r2SCAN predicts that the La_Sr defect in SrHOI [C2/m, #12] (1 in 8) has a net spin moment of the cell of 1 μB and a largest spin moment on one atom of 0.291 μB. r2SCAN gives the Cu_Zn defect in Ag2ZnSiS4 [Pc, #7] (1 in 4) a net spin moment of the cell of 1 μB and a largest spin moment on one atom of 0.292 μB. PBEsol gives the As_O defect in anticotunnite Li2O (1 in 16) a net spin moment of the cell of 1 μB and a largest spin moment on one atom of 0.319 μB. revM11 predicts that Rh substituting for Mg in NiAs-type MgTe [P63/mmc] (1 in 18) has a net spin moment of the cell of 1 μB and a largest spin moment on one atom of 0.720 μB. r²SCAN+D3(BJ) predicts that the Te_I⁰ defect in BiTeO3I [P21/c, #14] (24-atom cell) has a net spin moment of the cell of 1 μB and a largest spin moment on one atom of 0.619 μB. PBEsol gives Mo substituting for Bi in Ca2AlBiO6 [P21/c] (1 in 4) (remark: doubtful) a net spin moment of the cell of 0.181 μB and a largest spin moment on one atom of 0.012 μB. r²SCAN+D3(BJ) gives the Sb_Sn defect (next to 6 Se) in HfSnS2Se2 [P3m1, #156] (1 in 8) (remark: doubtful: the moment doesn't fit the electron count, so bands are partly filled on this k-mesh) a net spin moment of the cell of 0.588 μB and a largest spin moment on one atom of 0.086 μB. r2SCAN predicts that the V_F⁰ defect (site 1 of 2) in PbGe2F6 [C2/m, #12] (36-atom cell) has a net spin moment of the cell of 1 μB and a largest spin moment on one atom of 0.083 μB.